Compound & Symmetry & Case & Functional & Remark & Work function φ [eV] \\
\hline
AgAl & Fd-3m & (001) surface, 4.0 Å film & MS-PBEl & doubtful: the k-mesh, or the interpolation on it, may be too coarse & 4.06 \\
tetragonal Hf2ZnIn & P4/mmm & (110) surface plane, d_slab = 10.7 Å & DFT-HSE06 & - & 4.05 \\
hexagonal Fe3Al2Si & P6_3/mmc & (10-10) surface plane, d_slab = 4.1 Å & DFT-PBEsol & - & 4.57 \\
trigonal IrAg2CuAl4 & P3m1 & (11-20) surface plane, d_slab = 10.5 Å & DFT-PBEsol & doubtful: the cells may differ in a second way, such as a distortion that only some of them made, so their differences needn't come from the stated change & 4.65 \\
fluorite protactinium(IV) oxide & - & (110) surface plane, d_slab = 5.7 Å & HISS & - & 2.06 \\
Mg2Sc2Ag3 & R-3m & (0001) surface, 7.1 Å film & vdW-DF & - & 3.21 \\
TaNi3 & - & slab cut parallel to the (0001) plane, ~13 Å thick, outermost Ni replaced by Cu & vdW-DF-cx & - & 4.57 \\
monoclinic V6Mo2Mn & C2/m & (010) surface plane, d_slab = 6.4 Å & DFT-PBEsol & - & 4.88 \\
tetragonal Sc3Pd2 & P4/mmm & (110) surface plane, d_slab = 9.2 Å & DFT-HSE06 & - & 3.36 \\
monoclinic Mo2Rh2Pt5 & C2/m & (100) surface plane, d_slab = 8.2 Å & HSE12s & - & 4.94 \\
rhombohedral La3P2 & R-3m & (11-20) surface plane, d_slab = 8.3 Å & DFT-HSE06 & - & 2.58 \\
tetragonal Zr4NiCu & I422 & (100) surface plane, d_slab = 9.8 Å & DFT (LDA) & - & 3.41 \\
tetragonal CaPdBN & P4/nmm & (100) surface plane, d_slab = 5.6 Å & DFT-r2SCAN & doubtful & 3.34 \\
Sr2Ag & - & slab cut parallel to the (101) plane, roughly 10 angstroms thick & DFT-r2SCAN & - & 2.55 \\
tetragonal Y5Ru4Ni & P4/mmm & (101) surface plane, d_slab = 6.6 Å & r²SCAN+rVV10 & - & 3.52 \\
trigonal Zr3RuRh2 & P-3m1 & (10-10) surface plane, d_slab = 8.0 Å & DFT-PBEsol & - & 3.72 \\